DFT results

MgZn$_5$Te$_6$ (space group P3m1) by MACE-MPA-0 (machine-learned potential) (remark: without LO-TO splitting) → top optical phonon 260 cm⁻¹
ZrPd$_5$Ga (space group P4/mmm) by HISS (remark: without LO-TO splitting) → top optical phonon 248 cm⁻¹
Ru5Mo3 (space group P4/mmm) by SevenNet-l3i5 (machine-learned potential) (remark: without LO-TO splitting) → top optical phonon 215 cm⁻¹
Mo$_2$VCr$_2$N$_5$ (space group R3m) by MACE-MPA-0 (machine-learned potential) (remark: doubtful: it relaxed to a cell whose proportions differ from the given one's by over 8%; without LO-TO splitting) → top optical phonon 492 cm⁻¹